Simulation summary

We ran PBE on TiTaVB6 (R3m) and found that its net moment is 0.0 μB per atom.
We ran PBE on AlCoLi3 (No. 99) and found that its net moment is 0.0 μB per atom.
When BaBrSb (No. 62) is calculated with PBE, the net moment is 0.0 μB per atom.
When Na2O6OsSb (No. 12) is calculated with r2SCAN, the net moment is 0.0 μB per atom.